Ba4Bi2S [C2/m] by WC (remark: doubtful: the gap is so narrow that the bands may be crossed or inverted) -> calculated minimum direct band gap 0.310 eV
Rb2AgAuH6 [I4/mmm], (100) surface, 11.7 Å film by WC -> valence band maximum below the vacuum level 4.71 eV
MgRhNiIn [F-43m], neutral H_{i} defect, 32-atom cell, μi = μi(pure element) by r²SCAN -> defect formation energy 0.30 eV
(001)-oriented A15 iron surface [Pm-3n], d_slab = 7.2 Å by r²SCAN -> workfunction 3.81 eV [measured: Fe (bcc, Im-3m): work function 4.68 eV (single crystal, (001) face)]
CsO2Cl [Cmcm], (100) surface, 9.7 Å film by PBEsol+D3 -> valence band maximum below the vacuum level 4.41 eV
MgHfTi2O7 [C2], neutral V_{O} defect (site 2 of 4), 33-atom cell, μi = μi(pure element) by r²SCAN -> defect formation energy 6.44 eV
SrAl2As2 [P6_3/mmc] by GW (G₀W₀@r2SCAN) -> calculated band gap Eg 0.74 eV
MgCdSSe [Pmc2_1], Cl_{S} defect, 1/8 substitution by HSE06 -> calculated largest eigenvalue gap in the neighborhood of the Fermi level 2.672 eV, calculated energy gap between occupied and unoccupied states 0.000 eV
In2AsSb [I-42d] by MS-B86bl (remark: doubtful: it includes the strain energy of another functional's geometry) -> E_f -0.16 eV/atom
GeSb2Te4 [R3m], Mg substituting for Ge, 14.3% Mg by HSE06 -> calculated largest eigenvalue gap in the neighborhood of the Fermi level 0.528 eV, calculated energy gap between occupied and unoccupied states 0.528 eV
(111)-oriented face-centered cubic platinum surface, d_slab = 9.0 Å by PBEsol -> workfunction 5.81 eV [measured: work function 5.9 eV ((111) face, clean surface)]
CrNi2 [I4/mmm], (001) surface, 5.3 Å film by PBEsol -> workfunction 4.50 eV
TaNbNi8Al2 [P-4m2] by PBEsol -> DOS within ~0.4 eV of EF 0.852 states/eV per atom, energy of mixing ΔE_mix (reference states: NbNi4Al and TaNi4Al, both in space group F-43m) -0.291 meV/atom
Sn3Ge12Si [P3m1], neutral F_{i} defect, 48-atom cell, μi = μi(pure element) by PBEsol -> defect formation energy -2.54 eV
TaNb2Ge2 [P4/mbm], In_{Ge} defect, 1/12 substitution by vdW-DF3-opt2 (remark: doubtful: it includes the strain energy of another functional's geometry) -> substitution energy 1.69 eV
orthorhombic PtSi [Pnma], Pd substituting for Pt, 25% Pd by optB88-vdW -> DOS within ~0.4 eV of EF 0.252 states/eV per atom
(100)-oriented Ti2CoIn surface [C2/m], d_slab = 12.3 Å by HSE06 -> DOS within ~0.2 eV of EF 0.502 states/eV per atom
ε-indium monoselenide, Be_{Se} defect (site 2 of 2), 1/16 substitution by HSE06+D3(BJ) (remark: doubtful) -> net μ_spin per cell 0.500 Bohr magnetons, maximum local spin moment 0.095 Bohr magnetons
filled skutterudite LaRu4As12 [Im-3], Pt substituting for Ru, 1 in 8 by PBEsol -> substitution energy -0.96 eV
YZrN2 [P4/mmm], Ti_{Y} defect, 1/8 substitution by HISS -> DOS within ~0.4 eV of EF 0.198 states/eV per atom
MgScNi4 [F-43m], Co_{Ni} defect, 1/16 substitution by PET-OMat-S (machine-learned potential) -> substitution energy 0.43 eV
(010)-oriented CaPtSi surface [P2_1/c], d_slab = 5.7 Å by PET-MAD-S 1.6 (machine-learned potential) -> surface energy γ 1.07 J/m2
HfSn3S2Se6 [P2/m], Cl_{S} defect, 1/4 substitution by r2SCAN+rVV10 -> calculated energy gap between occupied and unoccupied states 0.000 eV
AlHfNbO6 [P42nm], neutral Nb-on-Hf antisite, 36-atom cell, from the pure elements by PBEsol (remark: doubtful: two programs disagree under PBEsol) -> defect formation energy 2.61 eV